Calculated properties

*CH2OH decomposition to *CH2 + *OH over the Si-terminated (021) facet of ZrSi2 (lattice constants c < a < b) / RPBE//rev-vdW-DF2 (remark: not checked against measurements) / reaction energy at infinite separation of the adsorbed species: -1.19 eV
decomposition of surface-bound POF3 to surface-bound PF2O and fluorine adatom on Rh(100) / optB88-vdW//rev-vdW-DF2 (remark: not checked against measurements) / reaction energy at infinite separation of the adsorbed species: -0.76 eV
Si52N56H16 supercell representing Si-rich amorphous SiN:H with 13 at% H, reaction Si-N + HCl → Si-Cl + H-N of one molecule with one Si-N bond, averaged over 3 representative bonds / PBE0-D3(BJ) on r2SCAN+rVV10 geometries (remark: the same calculation in r2SCAN+rVV10 missed its lab check on reaction energies; the glass is a bond-switching model; many such bonds gave no path; at some sites the attacked bond doesn't fully break) / ΔE_rxn (vs. free molecule + empty glass, negative = favourable): 0.48 eV
hydroxylated α-Al2O3(0001) slab carrying 15.3 bridging OH groups per square nanometre, reaction O-H* + O-Ta(OH)4* → (O)2Ta(OH)3* + H2O (condensation; following O-H* + TaCl5 → O-TaCl4* + HCl and then O-TaCl4* + H2O → O-TaCl3(OH)* + HCl and then O-TaCl3(OH)* + H2O → O-TaCl2(OH)2* + HCl and then O-TaCl2(OH)2* + H2O → O-TaCl(OH)3* + HCl and then O-TaCl(OH)3* + H2O → O-Ta(OH)4* + HCl; the grafted Ta is bonded to one O and two OH of the surface), 1.37 nm² supercell / RPBE//r2SCAN+rVV10 (remark: not checked against measurements) / reaction energy to the separated products: 0.07 eV / reaction energy at the most stable site found, to the separated products: -0.01 eV / surface reaction energy before desorption of the gaseous product: 0.43 eV / E_des of the gas-phase product: -0.36 eV